{"compound": "cubic CaF2", "system": "arsenic replacing fluorine (AsF)", "method": "DFT-HSE06", "remark": "a lower state may be missing; a charge may not be stable; the carriers may be the host's own; a further charge may be stable", "highest stable charge state [e]": 6}